DFT results

* Ge(110):H with one H per top Ge, etch step (*Ge)(*GeH)2GeCl + Cl2(g) → (*GeH)2GeCl2 + *GeCl (Cl2 breaking the Ge-Ge back bond), 1.36 nm² surface cell: r2SCAN+rVV10 ΔE_ZPE for the reaction, from isolated reactants to product 0.03 eV
* fluorinated α-phase Al2O3(0001) with 15.3 F per square nanometre, ligand transfer F* + GaCl3 → Cl* + GaFCl2, which hands Cl to a top Al atom (originally bonded to 3 O and 3 F), 1.37 nm² surface cell: r2SCAN+rVV10 (remark: a surface atom is also pulled from its site; the product has a lower form) zero-point energy correction to the reaction energy, from separated reactants to separated products -0.03 eV
* Si(100)-(2×1):H with one H per dimer atom, etch step (*Si)2(*SiH)SnH + H(g) → (*Si)2SnH2 + *SiH• (H• breaking the Sn-Si dimer bond, from the Sn side; Sn in place of the reacting Si atom), 1.18 nm² surface cell: r2SCAN+rVV10 ΔZPE_rxn (separated reactants → product) 0.14 eV